At the r2SCAN+rVV10 level, a single Ti atom adsorbed on free-standing monolayer 2H-MoS2 under −2% biaxial strain (remark: the same atoms are lower as another defect; not checked against measurements) shows a formation enthalpy of the neutral defect relative to hcp Ti of 2.54 eV.
At the rev-vdW-DF2 level, two adjacent substitutional O atoms on Se sites within the same Se layer of suspended single-layer 2H-MoSe2 (remark: a lower bound, as the guest's own compounds aren't counted; not checked against measurements) shows a defect formation energy in the neutral charge state, Mo-rich limit, O2 gas as the O reservoir of -5.07 eV and a defect formation energy in the neutral charge state, Se-rich limit, O2 gas as the O reservoir of -3.22 eV.